Computed values

Calculations on isolated cesium adatom on an unsupported 2H-WSe2 monolayer with rev-vdW-DF2 (remark: depends on the cell's size; not checked against measurements) yield a neutral defect formation energy referenced to bcc Cs of -0.58 eV.
Calculations on an adatom of B on free-standing monolayer 2H-MoSe2 with HSE06 (remark: the same atoms are lower as another defect; not checked against measurements) yield a neutral defect formation energy (α-boron reference) of 3.62 eV.